DFT results

Within GW (G0W0 from r2SCAN), Cu<sub>2</sub>CsF<sub>3</sub> (Immm, #71) is found to have a computed direct band gap of 2.390 eV.
Within r2SCAN+SOC, Al<sub>3</sub>GaInSb<sub>5</sub> (Imm2, #44) is found to have a hole conductivity effective mass (directional harmonic mean) of 0.128 m0.
Within PBEsol+SOC, Ca<sub>2</sub>GeTe<sub>2</sub>F<sub>2</sub> (P-4m2, #115) is found to have an E<sub>f</sub> of -2.06 eV/atom.
Within HSE12s, Au<sub>2</sub>AgCaBa (I-4m2, #119) is found to have a density of states within about 0.2 eV of the Fermi energy of 0.379 states/eV per atom.
NiSr<sub>2</sub>Si<sub>3</sub> (Pmm2, #25) was studied in r2SCAN+rVV10, where its average volume per atom equals 21.9 Å³/atom.
Within HSE06+D3(BJ), TiVS2Se2 (P-3m1) is found to have a total magnetic moment per atom of 0.17 μB/atom.
Within SevenNet-l3i5 (machine-learned potential), SnMgLi<sub>2</sub>Se<sub>4</sub> (I-4, #82) is found to have an average volume per atom of 26.6 Å³/atom.
Within SevenNet-l3i5 (machine-learned potential), Pd<sub>2</sub>ZrO<sub>6</sub> (P-31m, #162) (+0.5% uniaxial deformation along [1-100]) is found to have an average volume per atom of 11.9 Å³/atom.
Au<sub>4</sub>Ti (I4/m, #87) (+0.75% uniaxial deformation along [100]) was studied in r2SCAN-L, where its average volume per atom equals 17.4 Å³/atom.
MgHfB<sub>4</sub> (P6/mmm, #191) (superlattice with 1/1 periodicity) was studied in OFR2, where its average volume per atom equals 9.8 Å³/atom.
Within HSE06, NaGaO<sub>2</sub> (sodium gallate) (R-3m, #166) (+2% (0001) biaxial strain) (remark: without LO-TO splitting) is found to have a highest optical phonon frequency at Γ of 566 cm⁻¹.
Within SCAN, Zn<sub>2</sub>CdMgBa<sub>2</sub>Se<sub>6</sub> (C2/m, #12) (remark: doubtful: it includes the strain energy of another functional's geometry) is found to have an E<sub>f</sub> of -1.35 eV/atom.
CuNiIrBa (R3m, #160) ((0001) biaxial strain, ε<sub>∥</sub> = +1.6%, ε<sub>⊥</sub> = 0) was studied in HISS, where its density of states within about 0.2 eV of the Fermi energy equals 0.256 states/eV per atom, its average Fermi velocity equals 6.012 10⁵ m/s, its strain energy per atom equals 9.766 meV atom⁻¹ and its mean in-plane stress σ<sub>∥</sub> (positive = tensile) equals 4.571 GPa.
Within r2SCAN, AgCl<sub>3</sub> (R-3m, #166) (remark: without LO-TO splitting) is found to have a highest optical phonon frequency at Γ of 276 cm⁻¹.
Within vdW-DF2, MnNi2Al (Fm-3m) is found to have a density of states within about 0.2 eV of the Fermi energy of 0.726 states/eV per atom, an average Fermi velocity of 4.164 10⁵ m/s, a spin polarisation near the Fermi level of -35.02 % and a largest atomic spin magnetic moment of 3.316 μ_B.
Within LAK, Pt<sub>2</sub>W (Immm, #71) (pressure: 12 GPa) is found to have a density of states within about 0.2 eV of the Fermi energy of 0.513 states/eV per atom and an average Fermi velocity of 6.043 10⁵ m/s.